Calculated properties

wurtzite GaN (space group P63mc), Re-for-Ga substitution (Re_Ga), overall spin moment 2 μB when the defect charge is +2, 1 μB when it is +1 by HISS + one-dimensional multiphonon theory with HSE06 coupling (remark: from an extrapolated curve; other routes probably dominate; depends on where the coupling is taken; such values missed their lab check badly, and real capture can be far faster) → electron-capture cross section of the +2 charge state at 300 K, direct multiphonon process 3.4e-20 cm²
InGaZnO4 (space group P2/m), vacancy of In, with its cations ordered, on the In site with 6 O neighbours at a mean 2.19 Å, net spin 2 μB at charge -1 and 1 μB at charge -2 by DD-r2SCAN + one-dimensional multiphonon theory with HSE06 coupling (remark: one charge is never the lowest (negative U); from an extrapolated curve; near or past the s-wave limit, so it only shows fast capture; such values missed their lab check badly, and real capture can be far faster) → direct multiphonon hole capture cross-section at 300 K, charge state -2 2.1e-15 cm²
Si-I, Ge interstitial defect (Ge_i), total spin moment of 1 μB in the +1 charge state and 0 μB in the 0 charge state, with a metastable structure in the +1 charge state by DD-r2SCAN + one-dimensional multiphonon theory with HSE06 coupling (remark: one charge is never the lowest (negative U); one vibration describes it poorly; from an extrapolated curve; such values missed their lab check badly, and real capture can be far faster) → direct multiphonon hole capture cross-section at 300 K, charge state 0 3.9e-14 cm²
4H-SiC, C interstitial (C_i), overall spin moment 0 μB when the defect charge is +2, 1 μB when it is +1 by r2SCAN + one-dimensional multiphonon theory with HSE06 coupling (remark: such values missed their lab check badly, and real capture can be far faster) → direct multiphonon hole capture cross-section at 300 K, charge state +1 3e-18 cm²
zinc-blende SiGe (space group F-43m), interstitial W, an ordered alloy, net spin 1 μB at charge +1 and 0 μB at charge 0 by HSE06 + one-dimensional multiphonon theory (remark: from an extrapolated curve; other routes probably dominate; such values missed their lab check badly, and real capture can be far faster) → direct multiphonon hole capture cross-section at 300 K, charge state 0 2.4e-16 cm², direct multiphonon hole capture cross-section at 150 K, charge state 0 5e-17 cm², direct multiphonon hole capture cross-section at 450 K, charge state 0 5.6e-16 cm², Cp (300 K, direct multiphonon capture, defect charge q = 0 before capture) 4.2e-09 cm³/s, Ea of the hole-capture cross-section σp(T) around 300 K (initial charge state q = 0) 0.06 eV
monoclinic HfO2 (space group P21/c), Sn on Hf's site, net spin 1 μB at charge +1 and 0 μB at charge 0 by HSE06 + one-dimensional multiphonon theory (remark: the host also self-traps holes; from an extrapolated curve; near or past the s-wave limit, so it only shows fast capture; such values missed their lab check badly, and real capture can be far faster) → direct multiphonon hole capture cross-section at 300 K, charge state 0 4.1e-16 cm², direct multiphonon hole capture cross-section at 150 K, charge state 0 2.6e-17 cm², direct multiphonon hole capture cross-section at 450 K, charge state 0 1.4e-15 cm², Cp (300 K, direct multiphonon capture, defect charge q = 0 before capture) 2.7e-09 cm³/s, Ea of the hole-capture cross-section σp(T) around 300 K (initial charge state q = 0) 0.09 eV
α-Al2O3, Rh-for-Al substitution (Rh_Al), overall spin moment 1 μB when the defect charge is -3, 0 μB when it is -4 by HISS + one-dimensional multiphonon theory with HSE06 coupling (remark: one charge is never the lowest (negative U); an unsure charge correction; the repulsion is overstated; depends on where the coupling is taken; such values missed their lab check badly, and real capture can be far faster) → electron-capture cross section of the -3 charge state at 300 K, direct multiphonon process 1.5e-21 cm²
diamond-cubic Ge (space group Fd-3m), N–vacancy complex (N_Ge–V_Ge), overall spin moment 0 μB when the defect charge is -1, 1 μB when it is -2 by DD-r2SCAN + one-dimensional multiphonon theory with HSE06 coupling (remark: the spin is unsure; depends on the cell's size; other routes probably dominate; such values missed their lab check badly, and real capture can be far faster) → electron-capture cross section of the -1 charge state at 300 K, direct multiphonon process 3.6e-18 cm²